First-principles data

Formula, Space group, Method, Cell volume per atom [Å^3/atom]
La3Au2, I4/mmm, r2SCAN, 29.4
Sr2MgRhO5, Cmc21, r2SCAN, 12.8